AuSbTe (C2/c, No. 15), (110) face, outermost layer AuTe, subsurface Sb
functional: r2SCAN+rVV10
specific surface energy: 0.39 J/m2

aluminum(III) oxide (Al2O3), migration of the Si_Al–V_Al pair, corundum, q = -2
functional: HSE06
remark: this method missed its lab check
migration barrier in the (0 0 1) plane: 2.39 eV

Ag2InGaS4 (I-4, No. 82), (101) face, outermost layer Ag, subsurface S, from the bulk band edges
functional: r2SCAN
electron affinity χ: 4.68 eV

Er2ReB6 (Pbam), (041) surface, ending in B over 2 B
functional: r2SCAN
specific surface energy: 2.43 J/m2

MnFeCo2 (P4/mmm, No. 123), (101) face, outermost layer half a layer of Fe, subsurface Co
functional: r2SCAN
local moment on the iron atoms nearest the surface: 3.16 μ_B
local moment on the cobalt atoms nearest the surface: 1.99 μ_B
local moment on the manganese atoms nearest the surface: 3.71 μ_B

Ce6Mg23As (Fm-3m), neutral Mg vacancy, site 4a at 0 0 0, Mg-rich
functional: r2SCAN
unrelaxed defect formation energy: 1.17 eV
change in net magnetic moment: -0.2 μ_B

BaZn2(AsO4)2 (P21/c), Si on As's site, site 4e at 0.06 0.09 0.74
functional: r2SCAN with HSE06 band edges
remark: further charges may be stable
no-phonon line energy for electron trapping by the defect in charge state 0: 3.12 eV
Franck–Condon relaxation energy on electron trapping by the 0 charge state: 1.27 eV
average phonon energy for electron capture in charge state 0: 60 meV
lower bound on the electron–phonon coupling strength (Huang–Rhys S) for electron capture at defect charge 0: 21.1
classical nonradiative multiphonon (NMP) barrier for electron capture in charge state 0: 0.67 eV
peak emission energy Eem for electron capture at charge 0 (if radiative): 1.85 eV

Ge3O4 (P4_2/mbc, No. 135), oxygen-site vacancy (V_O), on the 8g position, fractional coordinates 0.33, 0.83, 0.25
functional: HSE06
remark: further charges may be stable
transition level ε(2+/1+) measured from the VBM: 0.80 eV
transition level ε(2+/1+) measured down from the CBM: 2.38 eV
transition level ε(1+/0) measured from the VBM: 1.26 eV
transition level ε(1+/0) measured down from the CBM: 1.92 eV
transition level ε(0/1-) measured from the VBM: 2.27 eV
transition level ε(0/1-) measured down from the CBM: 0.91 eV

CrCoSi (Pnma, No. 62), (101) face, outermost layer CrSi, subsurface Cr
functional: r2SCAN
local moment on the chromium atoms nearest the surface: 3.05 μ_B
local moment on the cobalt atoms nearest the surface: 1.08 μ_B

MgCdSe2 (R3m), Li on Mg's site, in the growth that favours it most
functional: r2SCAN+rVV10 with HSE06 band edges
remark: further charges may be stable
defect formation energy at the valence band maximum (q = +1): 1.26 eV
defect formation energy at the valence band maximum (q = 0): 0.98 eV
defect formation energy at the valence band maximum (q = -1): 1.45 eV

Sm(SeO3)Cl (Pnma, No. 62), fluorine replacing oxygen (F_O), 4c site (0.25, 0.25, 0.81), in equilibrium with the host's decomposition products
functional: r2SCAN with HSE06 band edges
remark: further charges may be stable
defect formation energy at the valence band maximum (q = +1): -1.06 eV
defect formation energy at the valence band maximum (q = 0): 1.71 eV
defect formation energy at the valence band maximum (q = -1): 5.05 eV

Rb2Se2 (P-62m, No. 189), oxygen replacing selenium (O_Se), atomic position 2e: 0, 0, 0.3
functional: r2SCAN+rVV10 with HSE06 band edges
unpaired electron number in the q = +1 state: 1
unpaired electron number in the q = 0 state: 0.00
unpaired electron number in the q = -2 state: 0.00

barium tetragermanate-type BaSi4O9 (P321, No. 150), carbon replacing oxygen (C_O), 6g position, fractional coordinates 0.26, 0.74, 0.68, growth environment where the defect forms most readily
functional: r2SCAN with HSE06 band edges
defect formation energy at the valence band maximum (q = +2): -1.12 eV
defect formation energy at the valence band maximum (q = +1): 1.13 eV
defect formation energy at the valence band maximum (q = -1): 7.94 eV
defect formation energy at the valence band maximum (q = -2): 12.70 eV

ordered Mg0.8Zn0.2Se (R3m, No. 160), vanadium replacing magnesium, at (0, 0, 0.4), Wyckoff 3a
functional: r2SCAN+rVV10 with HSE06 band edges
zero-phonon line energy E_ZPL for capture of a hole by the defect with charge 0: 1.82 eV
dFC (hole capture, initial charge state 0): 0.46 eV
mean phonon energy Eph for capture of a hole by the 0 charge state: 26 meV
Huang–Rhys factor S (lower bound, hole capture, q = 0): 17.6
classical barrier height Eb for nonradiative h⁺ capture at q = 0: 1.00 eV
luminescence peak if a centre of charge 0 captures a hole radiatively: 1.36 eV

anti-bixbyite trimagnesium dinitride, magnesium-site vacancy (V_Mg)
functional: r2SCAN with HSE06 band edges
unpaired electron number in the q = +4 state: 0.00
unpaired electron number in the q = +3 state: 1
unpaired electron number in the q = +1 state: 1
unpaired electron number in the q = 0 state: 2
unpaired electron number in the q = -1 state: 1
unpaired electron number in the q = -2 state: 0.00

Ba2ZnN2 (I4/mmm, No. 139), lanthanum replacing barium (La_Ba)
functional: r2SCAN with HSE06 band edges
remark: further charges may be stable
transition level ε(1+/0) measured from the VBM: 1.26 eV
transition level ε(1+/0) measured down from the CBM: 0.01 eV